First-principles data

| Crystal | Space group | Theory | Result |
|---|---|---|---|
| Bi2 Mg1 O6 Pt1 | P21/c | DFT-r2SCAN | mean Bader charge (Bi) 1.94 e; mean Bader charge (Mg) 1.76 e; mean Bader charge (Pt) 1.57 e; mean Bader charge (O) -1.20 e |
| Fe2 Ga2 Ir1 Pt1 Ti2 | P-4m2 | DFT-r2SCAN | mean Bader charge (Ti) 1.45 e; mean Bader charge (Fe) -0.12 e; mean Bader charge (Ir) -1.68 e; mean Bader charge (Pt) -1.62 e; mean Bader charge (Ga) 0.32 e |